First-principles data

Formula	Symmetry	System	Theory	Remark	Result
Sn3PbS4	R-3m, #166	at 3 GPa	PBE	-	unit cell dimension a 4.093 Å; c 40.11 Å; D_calc 5.921 g/cm3; average nearest-neighbor distance 2.885 Å; distance from lead to the closest atom in its first coordination shell 2.944 Å; first-shell Pb bond distance (max.) 2.944 Å
ordered Hf0.5Zr0.5N	P-6m2, #187	-	MACE-MPA-0 (machine-learned potential)	-	average volume per atom 12 Å3/atom
NbTiSi4	C2/m	-0.75% biaxial strain in the (001) plane	rSCAN	-	density of states N(E) averaged over approximately EF ± 0.4 eV 0.364 states/eV per atom
Ga2Se2Te	-	free-standing 2D crystal, same cell size and shape as Sb2Se2Te	rSCAN	-	density of states N(E) averaged over approximately EF ± 0.2 eV 0.592 states/eV per atom
AlCuAgPt	Pmmm, #47	at 9 GPa	PBEsol	-	density of states N(E) averaged over approximately EF ± 0.2 eV 0.356 states/eV per atom; avg. Fermi velocity vF 7.177 10⁵ m/s
antiperovskite GaMn3C	Pm-3m, #221	NSP calculation	BLYP	-	calculated bandgap 0.0 eV
SnCd3Te4	P4/mmm, #123	-	r2SCAN	-	unit cell dimension a 4.365 Å; c 12.22 Å; D_calc 6.892 g/cm3; average nearest-neighbor distance 3.031 Å
NaF2	-	free-standing 2D crystal	PBEsol	-	work function Φ 6.4 eV
VMo3S4Se4	P3m1, #156	-	PBE	-	density of states N(E) averaged over approximately EF ± 0.4 eV 0.144 states/eV per atom; spin polarization ratio near the Fermi energy -19.11 %; maximum local spin moment 0.772 Bohr magnetons
Ga3In3N4Sb2	Cm, #8	biaxially strained by +3% in the (100) plane	PBEsol	doubtful	strain energy per atom 11.82 meV/atom
CsRbTiCl6	F-43m	-	PBE	doubtful	me* 3.20 m_0
L12 Ni3Pt	Pm-3m	-	LDA	-	average volume per atom 11 Å3/atom